InAl4Sb5 in Imm2, at T = 600 K
functional: r2SCAN+rVV10
phonon frequency below which 50% of the heat is carried: 33 cm⁻¹
phonon frequency below which 90% of the heat is carried: 91 cm⁻¹

americium(III) arsenate in I41/a, at T = 300 K
functional: r2SCAN meta-GGA
phonon frequency below which 50% of the heat is carried: 48 cm⁻¹
phonon frequency below which 90% of the heat is carried: 185 cm⁻¹

LaCdSbO in P4/nmm, at 300 K
functional: r2SCAN meta-GGA
phonon frequency below which 50% of the heat is carried: 35 cm⁻¹
phonon frequency below which 90% of the heat is carried: 270 cm⁻¹

TlGdTe2 in R-3m, at T = 300 K
functional: r2SCAN+rVV10
phonon frequency below which 50% of the heat is carried: 28 cm⁻¹
phonon frequency below which 90% of the heat is carried: 95 cm⁻¹

perovskite CsCaH3 in Pm-3m, at 300 K
functional: r2SCAN meta-GGA
phonon frequency below which 50% of the heat is carried: 133 cm⁻¹
phonon frequency below which 90% of the heat is carried: 169 cm⁻¹

As2Te5 in C2/m, at T = 600 K
functional: r2SCAN+rVV10
phonon frequency below which 50% of the heat is carried: 35 cm⁻¹
phonon frequency below which 90% of the heat is carried: 119 cm⁻¹

Rb2MnP2S6 in P21/c, at T = 300 K
functional: r2SCAN+rVV10
phonon frequency below which 50% of the heat is carried: 34 cm⁻¹
phonon frequency below which 90% of the heat is carried: 135 cm⁻¹

Sr3B2S6 in C2/c, at T = 600 K
functional: r2SCAN meta-GGA
phonon frequency below which 50% of the heat is carried: 47 cm⁻¹
phonon frequency below which 90% of the heat is carried: 105 cm⁻¹